DFT results

Calculations on tetragonal Ca$_8$La (space group I4/mmm) with r2SCAN yield a mean Bader basin volume (Ca) of 33.1 Å³ and a mean Bader basin volume (La) of 114.1 Å³.

With r2SCAN+rVV10, we obtain for orthorhombic Ca$_3$GaAs$_3$ (space group Cmce) a mean Bader basin volume (Ca) of 14.7 Å³, a mean Bader basin volume (Ga) of 15.0 Å³ and a mean Bader basin volume (As) of 38.3 Å³.

Calculations on monoclinic Ba$_3$CuIn (space group C2/m) with r2SCAN yield a mean Bader basin volume (Ba) of 41.0 Å³, a mean Bader basin volume (Cu) of 31.2 Å³ and a mean Bader basin volume (In) of 59.0 Å³.

With r2SCAN+rVV10, we obtain for orthorhombic Rb$_2$Zn$_3$Se$_4$ (space group Ibam) a mean Bader basin volume (Rb) of 27.5 Å³, a mean Bader basin volume (Zn) of 14.4 Å³ and a mean Bader basin volume (Se) of 34.7 Å³.

Calculations on cubic Nb$_6$RuIn (space group Pm$\bar{3}$) with r2SCAN yield a mean Bader basin volume (Nb) of 16.6 Å³, a mean Bader basin volume (Ru) of 21.7 Å³ and a mean Bader basin volume (In) of 20.5 Å³.

Calculations on cubic Sc$_6$Mg$_2$N (space group Fm$\bar{3}$m) with r2SCAN yield a mean Bader basin volume (Sc) of 18.3 Å³, a mean Bader basin volume (Mg) of 20.9 Å³ and a mean Bader basin volume (N) of 16.0 Å³.

With r2SCAN+rVV10, we obtain for La6Ge3SeS2 (space group C2/m) a mean Bader basin volume (La) of 23.6 Å³, a mean Bader basin volume (Ge) of 35.9 Å³, a mean Bader basin volume (Se) of 33.8 Å³ and a mean Bader basin volume (S) of 31.0 Å³.

Calculations on Heusler LuCu$_2$In (space group Fm$\bar{3}$m) with r2SCAN yield a mean Bader basin volume (Lu) of 14.3 Å³, a mean Bader basin volume (Cu) of 16.8 Å³ and a mean Bader basin volume (In) of 20.6 Å³.